First-principles data

hexagonal cuprous cyanide (#183), under biaxial strain of +1.2% in the (11-20) plane | BLYP (remark: doubtful: it relaxed to a cell whose proportions differ from the given one's by over 8%) | directionally averaged hole effective mass (harmonic mean) 3.247 m_0 | E_strain 4.366 meV per atom | ⟨σ∥⟩ (tension positive) 2.915 GPa